Calculated properties

protolysis reaction In(CH₃)₃(g) + (CH₃)₂NNH₂(g) → In(CH₃N(CH₃)NH)(CH₃)₂(g) + CH₄(g) | CCSD(T)//ωB97X-D3(BJ) | ΔH_r(T = 298 K): -56.8 kJ mol⁻¹